Compound & Method & Remark & Result \\
\hline
P63/mmc TaS2(0001) on Cmcm BaPdS2(010) & r2SCAN+rVV10 & this method failed a lab check: work of separation & work of separation 0.679 J/m² \\
InSe (0001) [P6$_{3}$/mmc] grown on KErTe$_{2}$ (0001) [R-3m] & r2SCAN+rVV10 & - & work of separation 0.233 J/m²; shortest distance across 3.22 Å; interface dipole 2.14 eV \\
Pm-3m RuAl(100) on I-4 BPO4(100) & r2SCAN+rVV10 & this method failed a lab check: work of separation & work of separation 0.634 J/m² \\
HfH$_{2}$ (101) [I4/mmm] grown on TiN (100) [Fm-3m] & r2SCAN+rVV10 & - & work of separation 2.19 J/m²; shortest distance across 1.99 Å; contact potential 0.810 eV \\
FeNi$_{3}$ (100) [Pm-3m] grown on Ba$_{3}$SiO$_{5}$ (001) [I4/mcm] & r2SCAN+rVV10 & this method failed a lab check: work of separation & work of separation 1.26 J/m² \\
LaTe (100) [Fm-3m] grown on BP (110) [F-43m], lattice match 2 & r2SCAN+rVV10 & this method failed a lab check: work of separation & work of separation 1.36 J/m² \\
Na (100) [Im-3m] grown on Ni$_{3}$Sn$_{4}$ (001) [C2/m] & r2SCAN+rVV10 & - & work of separation 1.02 J/m²; shortest distance across 2.87 Å; contact potential -1.73 eV \\
PrAlO$_{3}$ (0001) [R-3c] grown on Si$_{2}$N$_{2}$O (110) [Cmc2$_{1}$] & r2SCAN+rVV10 & - & work of separation 2.23 J/m²; shortest distance across 1.68 Å; interface dipole -2.48 eV \\
NiAl (110) [Pm-3m] grown on Ca$_{3}$AsN (100) [Pnma] & r2SCAN+rVV10 & this method failed a lab check: work of separation & work of separation 1.47 J/m² \\
Hf-ended orthorhombic perovskite-structured SrHfO$_{3}$ (101) with a Cd (0001) overlayer & r2SCAN+rVV10 & this method failed a lab check: a work of adhesion's change between two substrates & work of separation 0.700 J/m²; work of adhesion (at most twice the metal's surface energy) 0.702 J/m²; contact angle 58.1 degrees \\
ZnS (110) [F-43m] grown on KTbS$_{2}$ (10-11) [R-3m] & r2SCAN+rVV10 & - & work of separation 0.269 J/m²; shortest distance across 2.35 Å; interface dipole 1.50 eV \\
I4/mmm Ca4As2O(001) on I-42d AgInTe2(001) & r2SCAN+rVV10 & - & work of separation 0.946 J/m²; shortest distance across 2.60 Å; interface dipole -1.69 eV \\
Ta$_{3}$B$_{2}$ (110) [P4/mbm] grown on CaO (100) [Fm-3m] & r2SCAN+rVV10 & this method failed a lab check: work of separation & work of separation 1.80 J/m² \\
P63/m Ca5P3O12F(11-20) on P-1 HfZrO4(101) [baddeleyite (-101)] & r2SCAN+rVV10 & - & work of separation 1.51 J/m²; shortest distance across 2.09 Å; interface dipole -1.17 eV \\
NdGa$_{2}$ (10-12) [P6/mmm] grown on CdSe (100) [F-43m] & r2SCAN+rVV10 & this method failed a lab check: work of separation & work of separation 1.77 J/m² \\
Fm-3m Rh(111) on Pnnm InS(010), fit 2 & r2SCAN+rVV10 & this method failed a lab check: work of separation & work of separation 2.53 J/m² \\
Li (110) [Im-3m] grown on Ti (10-11) [P6$_{3}$/mmc] & r2SCAN+rVV10 & - & work of separation 2.00 J/m²; shortest distance across 2.80 Å; contact potential -0.774 eV \\
LiPd (10-10) [P-6m2] grown on In$_{4}$Te$_{3}$ (010) [Pnnm] & r2SCAN+rVV10 & this method failed a lab check: work of separation & work of separation 1.05 J/m² \\
MnF$_{2}$ (100) [P4$_{2}$/mnm] grown on BaSnO$_{3}$ (110) [Pm-3m] & r2SCAN+rVV10 & - & work of separation 1.80 J/m²; shortest distance across 1.97 Å; interface dipole 0.546 eV \\
HfO$_{2}$ (210) (polar orthorhombic hafnia type) with a Cu (001) overlayer & r2SCAN+rVV10 & this method failed a lab check: a work of adhesion's change between two substrates & work of separation 1.23 J/m²; work of adhesion (at most twice the metal's surface energy) 1.23 J/m²; contact angle 113 degrees \\
TiSi$_{2}$ (111) [Fddd] grown on Ti$_{5}$Si$_{4}$ (001) [P4$_{1}$2$_{1}$2] & r2SCAN+rVV10 & - & work of separation 3.15 J/m²; shortest distance across 2.25 Å; contact potential 0.572 eV \\
P213 PdGa(100) on P42/mcm AgTaF6(001) & r2SCAN+rVV10 & this method failed a lab check: work of separation & work of separation 0.901 J/m² \\
BaTiO$_{3}$ (100) [P4mm] grown on PdSe$_{2}$ (001) [Pbca] & r2SCAN+rVV10 & - & work of separation 0.720 J/m²; shortest distance across 2.77 Å; interface dipole 0.244 eV \\
ScNbO$_{4}$ (010) [P2/c] grown on AlF$_{3}$ (01-12) [R-3c] & r2SCAN+rVV10 & - & work of separation 1.12 J/m²; shortest distance across 1.89 Å; interface dipole -2.63 eV \\